Rb3Ca(AsO4)2 (space group C2/m) was studied in HSE06, where its theoretical smallest valence-to-conduction band separation at the same k-point equals 2.54 eV.
tetragonal CsRbSnF4 (space group I4mm, No. 107) was studied in HSE06, where its theoretical smallest valence-to-conduction band separation at the same k-point equals 4.77 eV, its theoretical Eg^SOC equals 4.43 eV and its theoretical lowest direct energy gap with spin–orbit effects equals 4.72 eV.
Within HSE06, CsKTcF6 (space group P-31c) is found to have a theoretical smallest valence-to-conduction band separation at the same k-point of 5.93 eV.
Within HSE06, trigonal Na2ZrBr6 (space group P-31m, No. 162) is found to have a theoretical smallest valence-to-conduction band separation at the same k-point of 3.88 eV, a theoretical Eg^SOC of 3.73 eV and a theoretical lowest direct energy gap with spin–orbit effects of 3.76 eV.
orthorhombic Rb3TaPo2S2 (space group Fmm2, No. 42) was studied in HSE06, where its theoretical smallest valence-to-conduction band separation at the same k-point equals 2.21 eV, its theoretical Eg^SOC equals 1.83 eV and its theoretical lowest direct energy gap with spin–orbit effects equals 1.89 eV.
C25H25BrO5 (space group P1) was studied in HSE06, where its theoretical smallest valence-to-conduction band separation at the same k-point equals 4.19 eV and its theoretical Eg^SOC equals 4.18 eV.
monoclinic Lu2TiO5 (space group C2/c, No. 15) was studied in HSE06, where its theoretical smallest valence-to-conduction band separation at the same k-point equals 4.82 eV, its theoretical Eg^SOC equals 4.65 eV and its theoretical lowest direct energy gap with spin–orbit effects equals 4.80 eV.
Within HSE06, Tl2Ba(SeO3)2 (space group R-3m) is found to have a theoretical smallest valence-to-conduction band separation at the same k-point of 4.83 eV, a theoretical Eg^SOC of 4.47 eV and a theoretical lowest direct energy gap with spin–orbit effects of 4.59 eV.
orthorhombic K3Sb(NO3)3F3 (space group Cmc2_1, No. 36) was studied in HSE06, where its theoretical smallest valence-to-conduction band separation at the same k-point equals 5.29 eV, its theoretical Eg^SOC equals 5.29 eV and its theoretical lowest direct energy gap with spin–orbit effects equals 5.29 eV.
Within HSE06, cubic Eu2Ti2O7 (space group Fd-3m, No. 227) is found to have a theoretical smallest valence-to-conduction band separation at the same k-point of 3.14 eV.
monoclinic Rb3Ce2PuS6 (space group C2/m, No. 12) was studied in HSE06, where its theoretical smallest valence-to-conduction band separation at the same k-point equals 2.83 eV.
orthorhombic Li2MgTeSe4 (space group Imma, No. 74) was studied in HSE06, where its theoretical smallest valence-to-conduction band separation at the same k-point equals 1.39 eV, its theoretical Eg^SOC equals 0.62 eV and its theoretical lowest direct energy gap with spin–orbit effects equals 1.24 eV.
Within HSE06, orthorhombic SrBi2Ta2O9 (space group Aea2, No. 41) is found to have a theoretical smallest valence-to-conduction band separation at the same k-point of 3.83 eV, a theoretical Eg^SOC of 3.72 eV and a theoretical lowest direct energy gap with spin–orbit effects of 3.83 eV. As measured, SrBi2Ta2O9 (Cmc21) has a band gap of 3.94 eV (photoconductivity).
Within HSE06, orthorhombic Na2MgRhF8 (space group Cmmm, No. 65) is found to have a theoretical smallest valence-to-conduction band separation at the same k-point of 2.28 eV.
monoclinic Tb5DyN6 (space group C2/m, No. 12) was studied in HSE06 (remark: 4f levels left out), where its theoretical smallest valence-to-conduction band separation at the same k-point equals 1.18 eV.
Within HSE06, triclinic C14H12Cl2O2 (space group P-1, No. 2) is found to have a theoretical smallest valence-to-conduction band separation at the same k-point of 3.18 eV and a theoretical Eg^SOC of 2.69 eV.